Calculated properties

r²SCAN predicts that InScSe₂ in P-3m1, No. 164 (on the lattice of ScInTe2) has a ⟨d_NN⟩ of 3.027 Å and a mean distance between the selenium site and the 3 closest atoms of 2.841 Å.

r²SCAN gives NiZr₃O in Cmcm, No. 63 (+1% uniaxial strain along [100], other dimensions held) a ⟨d_NN⟩ of 2.375 Å, a shortest Ni–X distance (X in the first shell) of 2.659 Å and a maximum distance from Ni to its first-shell neighbors of 2.670 Å.